HSE gives BaRhAsO6 (P312) (on the lattice of BaRhSbO6) a highest spin magnetic moment among all atomic sites of 1.045 μB. MVS predicts that CrWF6 (R-3) has a highest spin magnetic moment among all atomic sites of 2.713 μB. EV93 predicts that Rb2VF4 (I4/mmm) (+1% biaxial strain in the (001) plane, other dimensions held) has a highest spin magnetic moment among all atomic sites of 2.696 μB. GGA-PBEsol gives FeCuC5N6O (I4mm) (-2.4% biaxial strain in the (001) plane) a highest spin magnetic moment among all atomic sites of 0.633 μB, a strain energy of 13.97 meV atom⁻¹ and a ⟨σ∥⟩ (tension positive) of -5.119 GPa. HSE gives MnPd7 (Fm-3m, No. 225) (remark: not the ground state) a highest spin magnetic moment among all atomic sites of 4.498 μB, an isotropic Poisson ratio (VRH) of 0.349, a polycrystalline longitudinal elastic wave velocity vl of 4.630 km s⁻¹, a transverse wave speed cT in a polycrystalline solid of 2.229 km s⁻¹ and an elastic Debye temperature θD of 302.4 K. MVS predicts that Ca5VO6 (C2/m, No. 12) (+2% [010] uniaxial strain, lateral dimensions fixed) (remark: not the ground state) has a highest spin magnetic moment among all atomic sites of 2.599 μB. LAK gives Fr2MnI2Cl4 (I4/mmm, No. 139) a highest spin magnetic moment among all atomic sites of 3.407 μB. PBEsol+SOC gives VPb2Br6 (C2/m, No. 12) (lattice fixed to that of VPb2I6) a highest spin magnetic moment among all atomic sites of 2.629 μB and a maximum absolute m_orb over all atomic sites of 0.042 μB. HSE predicts that Fr2MoCuI6 (Fm-3m, No. 225) (remark: not the ground state) has a highest spin magnetic moment among all atomic sites of 2.618 μB. r2SCAN+SOC predicts that KGdTe2 (R-3m, No. 166) (under uniaxial strain of +0.8% in the [0001] direction) has a highest spin magnetic moment among all atomic sites of 6.782 μB and a maximum absolute m_orb over all atomic sites of 0.010 μB. PBEsol+SOC gives GdTaO4 (P2/c, No. 13) (+4.5% shear deformation between [010] and [100]) a highest spin magnetic moment among all atomic sites of 6.742 μB and a maximum absolute m_orb over all atomic sites of 0.015 μB. r2SCAN+rVV10 predicts that MnAlF5 (Immm, No. 71) (+2.4% (100) biaxial strain) has a highest spin magnetic moment among all atomic sites of 4.418 μB, a strain energy of 10.04 meV atom⁻¹ and a ⟨σ∥⟩ (tension positive) of 5.311 GPa. When unstrained MnAlF5 (phase not stated) is measured, the ordered moment is 4.05 μB (for Mn, 1.2 K).